When the reaction [C4H9O3P]H* + MoO2Cl2 → [C4H9O3P]MoOCl2(OH)* at a full inhibitor layer of butylphosphonic acid (bound by BuPO3H2 → PC4H10O3* + H*; 2.8 per nm²) on native cobalt oxide, modelled as wurtzite CoO(0001) with 5.7 bridging OH/nm² (1.40 nm² supercell, gas pressure 10 Pa) is calculated with transition-state theory on optB88-vdW//r2SCAN+rVV10 (remark: not checked against measurements; this method nearly closes the oxide's gap; with estimated vibrations), the log10 of the first-order rate constant for reaction of the adsorbed species, in s⁻¹, at 400 °C is 12.1.